Calculated properties

## single adatom of Co on the Cu(100) substrate capped with one pseudomorphic Ni layer
PBEsol results
remark: the same calculation in r2SCAN+rVV10 missed its lab check on metal adatoms; the added element's arrangement is assumed
adsorption energy from the free atom (negative if bound): -5.182 eV

## Ru monomer on W(110) with a quarter of the first-layer atoms replaced by Al
r²SCAN+rVV10 results
remark: this method missed its lab check on metal adatoms; the added element's arrangement is assumed
adsorption energy from the free atom (negative if bound): -6.302 eV

## one adsorbed Rh atom on an Mo(100) substrate
RPBE results
remark: the same calculation in r2SCAN+rVV10 missed its lab check on metal adatoms
adsorption energy from the free atom (negative if bound): -5.511 eV

## isolated Ir adatom on 2 ML of pseudomorphic Ir on Ru(0001)
r²SCAN+rVV10 results
remark: this method missed its lab check on metal adatoms; the program warned about an electronic state; the added element's arrangement is assumed
adsorption energy from the free atom (negative if bound): -5.713 eV

## one adsorbed Au atom on an Ni(111) substrate
r²SCAN+rVV10 results
remark: this method missed its lab check on metal adatoms
adsorption energy from the free atom (negative if bound): -3.591 eV

## isolated Sn adatom on clean Ta-terminated θ-TaN(0001)
RPBE results
remark: the same calculation in r2SCAN+rVV10 missed its lab check on metal adatoms
adsorption energy from the free atom (negative if bound): -3.969 eV

## single adsorbed Ir atom on Ir(111) surface-alloyed with Si to 25% of the top layer
RPBE results
remark: the same calculation in r2SCAN+rVV10 missed its lab check on metal adatoms; the added element's arrangement is assumed
adsorption energy from the free atom (negative if bound): -5.498 eV

## Ru monomer on Ta(110) with a quarter of the first-layer atoms replaced by Ga
RPBE results
remark: the same calculation in r2SCAN+rVV10 missed its lab check on metal adatoms; the added element's arrangement is assumed
adsorption energy from the free atom (negative if bound): -6.155 eV